formula & space group & case & theory & remark & result \\
\hline
Pd2CuAl & I4/mmm & (100) surface, 6.0 Å film & MS0 & - & work function 4.60 eV \\
BaCrP2O7 & P-1 & neutral Ba interstitial, 44-atom cell & AM05 & - & total magnetic moment per cell 18 μ_B; maximum local spin moment 4.339 μ_B \\
LuGaO$_{3}$ & R$\bar{3}$c, No. 167 & - & HSE & - & photon energy at which the absorption coefficient reaches 10 μm⁻¹ 6.537 eV; 589 nm reflectivity 12.05 %; real refractive index (589 nm) 2.063; absorption index k at 589 nm 0.000; real refractive index (193 nm) 2.576; absorption index k at 193 nm 0.123 \\
MgInVCl$_{6}$ & P312, No. 149 & - & r²SCAN & doubtful: the run may have ended in a false, metastable or unconverged electronic or spin state & mean density of states in a window of roughly ±0.4 eV centred on E$_{F}$ 0.386 states/eV per atom; spin polarisation near the Fermi level 85.70 %; maximum local spin moment 2.063 μ_B \\
cadmium diarsenide & Pna2$_{1}$, No. 33 & - & r²SCAN & - & cell parameter a 10.36 Å; b 5.703 Å; unit cell dimension c 5.578 Å \\
TiRhCu & I4mm & (110) surface, 11.1 Å film & r²SCAN & - & specific surface energy 1.96 J m⁻² \\
BaCuGe3 & I4mm & - & HSE & - & mean density of states in a window of roughly ±0.2 eV centred on E$_{F}$ 0.171 states/eV per atom \\
Pd$_{4}$Bi$_{3}$ & I4/mmm, No. 139 & neutral Pd monovacancy (14-fold site), 35-atom host supercell & r²SCAN & - & mean density of states in a window of roughly ±0.4 eV centred on E$_{F}$ 0.370 states/eV per atom \\
UPS & P4/nmm, No. 129 & neutral S monovacancy, 24-atom host supercell, chemical potentials taken from the elemental phases & SevenNet-l3i5 (machine-learned potential) & - & defect formation enthalpy ΔH$_{f}$ 4.06 eV \\
FeZrAs$_{2}$ & P4/nmm, No. 129 & - & r²SCAN & - & cell parameter a 3.842 Å; unit cell dimension c 8.787 Å \\
Ca$_{2}$PdZn$_{4}$Si$_{3}$ & P$\bar{4}$m2, No. 115 & In substitutional on Zn (site 1 of 3), 1/12 substitution & HSE & - & substitution energy 0.61 eV \\
Ga$_{2}$AlInSe$_{2}$S$_{2}$ & Cm, No. 8 & - & PET-OMat-S+D3(BJ) (machine-learned potential) & - & average volume per atom 24.0 A^3/atom \\
Co$_{3}$PdNi$_{2}$ & P3m1, No. 156 & (11$\bar{2}$0) face, 6.3 Å thick & r²SCAN+rVV10 & - & work function 4.51 eV \\
Pt2B & P63/mmc & (10-11) surface, 7.3 Å film & GGA-PBEsol & - & specific surface energy 1.47 J m⁻² \\
Zr$_{3}$Te & - & (110) slab, slab thickness of about 10 Å & HISS & - & calculated band gap 0.00 eV \\
Fr$_{2}$AgAuCl$_{6}$ & I4/mmm, No. 139 & (100) face, 10.9 Å thick & HSE & - & valence band maximum below the vacuum level 6.99 eV \\
Ni$_{2}$CuAl & R$\bar{3}$m, No. 166 & - & GGA-PBEsol & - & cell parameter a 2.587 Å; unit cell dimension c 47.80 Å \\
Sb$_{6}$SSe$_{3}$Te$_{5}$ & Cm, No. 8 & - & DFT-LDA & doubtful: the gap is so narrow that the bands may be crossed or inverted & calculated band gap 0.12 eV \\
InGaAsSb & P222$_{1}$, No. 17 & (110) face, 4.3 Å thick & r²SCAN & - & electron affinity 3.73 eV \\
BaPdAgZn & R3m & - & MACE-MPA-0 (machine-learned potential) & - & Voigt–Reuss–Hill shear modulus 17.20 GPa; VRH-averaged elastic modulus E 45.08 GPa; elastic constant C$_{11}$ 78.73 GPa; elastic constant C$_{12}$ 38.95 GPa; elastic constant C$_{13}$ 19.41 GPa; elastic constant C$_{33}$ 55.56 GPa \\
VAu$_{8}$ & I4/mmm, No. 139 & (110) face, 12.3 Å thick & r²SCAN & not the ground state; doubtful & mean density of states in a window of roughly ±0.2 eV centred on E$_{F}$ 0.529 states/eV per atom; spin polarisation near the Fermi level 39.92 % \\
ReSeTe & P$\bar{1}$, No. 2 & 2D form, 1 ML & HSE06+D3 & - & electron affinity 3.63 eV \\
SnPS$_{3}$ & R$\bar{3}$, No. 148 & 2D form, 1 ML & rev-vdW-DF2 & - & CBM effective mass 0.77 m_e \\
Y$_{8}$C$_{3}$Se$_{4}$O & R$\bar{3}$m, No. 166 & - & v2-sregTM & - & mean density of states in a window of roughly ±0.4 eV centred on E$_{F}$ 0.258 states/eV per atom \\